TASK predicts that CaInVF6 in P312 has a largest on-site spin moment of 1.967 μ_B.